When a (100)-oriented surface of YSc<sub>2</sub>In<sub>2</sub>N<sub>5</sub> (C2/m) (slab thickness = 14.0 Å) is calculated with r²SCAN, the specific surface energy is 2.40 J/m^2.
When a (100)-oriented surface of ordered W<sub>0.5</sub>Mo<sub>0.5</sub>N (Imm2) (slab thickness = 5.7 Å) is calculated with r2SCAN+rVV10, the work function is 4.60 eV.
When a neutral vacancy on the Si sublattice (VSi) in rutile-type silicon(IV) oxide (24-atom host supercell) is calculated with revPBE+D3(BJ) (remark: doubtful: the moment doesn't fit the electron count, so bands are partly filled on this k-mesh), the net magnetic moment of the simulation cell (spin only) is 3.458 Bohr magnetons and the largest atomic spin magnetic moment is 0.509 Bohr magnetons.
When a (001)-oriented surface of PtPdTe<sub>4</sub> (P2<sub>1</sub>/c) (slab thickness = 13.3 Å) is calculated with GGA-PBE (remark: doubtful: it includes the strain energy of another functional's geometry), the specific surface energy is 0.15 J/m^2.